Computed values

With PBEsol, we obtain for Li2ZnGeO4 (C2/m) a heat of formation of -1.87 eV atom⁻¹.

Calculations on a two-dimensional crystal of Tl4HF3 with MS2 yield a heat of formation of -1.01 eV atom⁻¹.

Calculations on MoP (No. 187) with PBEsol yield a heat of formation of -0.77 eV atom⁻¹.

Calculations on Cs2SnBr2ClI3 (Fmm2) with PET-OMAD-S (machine-learned potential) yield a heat of formation of -1.26 eV atom⁻¹.